Crystal  Symmetry  Case  Theory  Remark  Result
HfTiO4  Pmmm  -  PBEsol  -  volume 11 Å³ per atom
Sn3Ge3H2  -  atomically thin sheet  r2SCAN  -  WF 4.3 eV
corundum-type Ti2O3  R-3c  (0001) surface, 4.7 Å film  PBE  -  ⟨dNN⟩ 1.880 Å; extent of the slab's atomic coordinates along the surface normal 2.760 Å; smallest interatomic separation 1.843 Å
Co2Ni2HfZrSi4  C222  -  PBE  -  density of states N(E) averaged over approximately EF ± 0.4 eV 0.626 states/eV per atom; spin polarisation of the electronic states near the Fermi level 2.60 %; highest spin magnetic moment among all atomic sites 0.410 Bohr magnetons
CuGaS2 (copper gallium sulfide)  Pmn2_1  V_Cu⁰, 32-atom simulation cell  LDA  -  density of states N(E) averaged over approximately EF ± 0.4 eV 0.122 states/eV per atom
AgInTe2 (silver indium telluride)  R3m  (11-20) surface, 7.0 Å thick layer  PBE  -  ionisation energy 5.0 eV
Ga2GeSiO7  Cm  (010) surface, 8.1 Å thick layer  PBE  -  ⟨dNN⟩ 1.748 Å; extent of the slab's atomic coordinates along the surface normal 7.145 Å; smallest interatomic separation 1.604 Å
MgCo2S4 (magnesium cobalt sulfide)  Fd-3m  P_S, on 1 of 16 sublattice sites  LDA  doubtful  total magnetic moment per cell 0.406 Bohr magnetons; highest spin magnetic moment among all atomic sites 0.080 Bohr magnetons